Computed values

initially bare bixbyite Y2O3(111), after replacing 1.5 O per nm² by 2 Br each, removal of one surface atom as YBr3(g), 1.94 nm² cell by rev-vdW-DF2//r2SCAN+rVV10 (remark: not checked against measurements; an upper bound) -> lowest removal energy found among the sites, with any ligands supplied by the surface 7.61 eV
monoclinic HfO<sub>2</sub>, Sn–S defect pair (Sn<sub>Hf</sub>–S<sub>O</sub>), charge 0, on the O site with 3 Hf at 2.04 to 2.14 Å, atom: S with 1 Sn at 2.31 Å, 4 Hf at 2.43 to 3.12 Å and 6 O at 2.69 to 2.89 Å, part of the defect by PBEsol ΔSCF on r2SCAN geometries (remark: such values missed their lab check, which had only other elements) -> S 2p core-level binding energy shift relative to substitutional S on the O site in charge state 0 0.48 eV